Calculated properties

GGA-PBEsol predicts that TlScS$_2$ (P6$_3$/mmc) ((10$\bar{1}$0) plane strained biaxially by +2%) (remark: without LO-TO splitting) has a highest optical phonon frequency at Γ of 357 cm^-1.

GFN1-xTB (tight binding) gives a two-dimensional structure of molybdenum disulphide a hole effective mass (harmonic mean over directions) of 1.138 m0.